formula & symmetry & case & method & remark & result \\
\hline
Cu2CdGeTe2S2 & C2 & N on S's site, in the growth that favours it most & r2SCAN with HSE06 band edges & - & defect formation enthalpy with the Fermi energy at midgap 2.56 eV \\
Gd0.5Y1.5Ti2O7 & Fd-3m & random alloy & DFT (r2SCAN) & - & E$_{form}$ -3.63 eV per atom \\
tetraindium triselenide(100) surface & No. 58 & outermost layer InSe$_2$, subsurface InSe, from the bulk band edges & r2SCAN+rVV10 & - & IP 5.42 eV \\
ordered In$_{0.75}$Ga$_{0.25}$N & No. 8 & vacancy on the In sublattice (VIn), 2a (0, 0, 0) & r2SCAN with HSE06 band edges & further charges may be stable & number of unpaired electrons in the +3 charge state 0.00; number of unpaired electrons in the +2 charge state 1; number of unpaired electrons in the +1 charge state 0.00 \\
Ti$_2$Ba$_3$O$_7$(001) surface & No. 139 & outermost layer BaO, subsurface TiO$_2$, from the bulk band edges & hybrid DFT (HSE06) & - & CBM depth below vacuum 0.56 eV \\
SmNaSe$_2$ & No. 166 & substitutional As on the Se site (AsSe) & r2SCAN+rVV10 with HSE06 band edges & - & number of unpaired electrons in the +3 charge state 0.00; number of unpaired electrons in the 0 charge state 1; number of unpaired electrons in the -1 charge state 0.00 \\
NiFeTi$_2$Sb$_2$(01$\bar{1}$2) surface & No. 160 & outermost layer 2 Ti, subsurface FeNi, from the bulk band edges & DFT (r2SCAN) & - & IP 3.90 eV \\
B2 ruthenium monoaluminide & - & dilute Fe impurity & DFT (r2SCAN) & it replaces Al & dissolution energy at saturation 0.15 eV; solute-induced volume change -0.9 Å³ per solute atom; solute magnetic moment 2.9 Bohr magnetons \\